PtAlSn (F-43m); HSE06 hybrid DFT; density of states within about 0.2 eV of the Fermi level: 0.292 states/eV per atom; mean Fermi velocity: 11.34 10⁵ m/s; shear modulus (Hill average): 38.96 GPa; Young's modulus (Hill average): 106.5 GPa; elastic constant C11: 178.0 GPa; elastic constant C12: 110.4 GPa
Cd4MgS4Te (I-4m2); r2SCAN meta-GGA; formation energy: -0.92 eV/atom
Sc3GaO (Pmmm, No. 47); DFT-LDA (remark: doubtful: it includes the strain energy of another functional's geometry); energy relative to the Pm-3m structure: 115.4 meV/atom
ordered Sc0.5In0.25Al0.25N (P2/m, No. 10); PET-OMat-S (machine-learned potential); bulk modulus: 194 GPa
MgIn2SeS3 (P1, No. 1); DFT (PBEsol); bulk modulus: 30 GPa
Cd4SSeTe2 (R3m), -1% biaxial strain in the (0001) plane; Stillinger-Weber (force field); lowest optical phonon at the zone centre (negative if imaginary): 41.67 cm⁻¹
TiTaGaC (P-3m1, No. 164), under biaxial strain of +3% in the (0001) plane; DFT (PBEsol) (remark: without LO-TO splitting); highest zone-center phonon frequency: 666 cm-1
Hf2V3Co (R-3m, No. 166), uniaxial strain ε = +1% along [11-20]; r2SCAN meta-GGA; volume: 15.5 Å³/atom